Calculated properties

crystal & symmetry & functional & remark & result & lab value \\
\hline
tetragonal Cd3Sn2SeTe4 & I4mm, #107 & hybrid DFT (HSE06) & - & cell volume per atom 28.7 A^3/atom & - \\
Mo2OF8 & C2/m & PBEsol+DMFT & - & highest long-lived on-site d-electron moment in the paramagnetic (PM) phase 0.701 Bohr magnetons; largest instantaneous d-shell moment m_inst 1.578 Bohr magnetons & - \\
Heusler FeCo2Ge & Fm-3m, #225 & MS-PBEl & - & net magnetic moment μ 1.50 μB/atom & saturation moment per atom 1.39 μB (at 4.2 or 5 K) \\
B2 CoHf & - & HISS & not the ground state; without LO-TO splitting & highest phonon wavenumber at q = 0 (without LO–TO splitting) 190 cm⁻¹ & - \\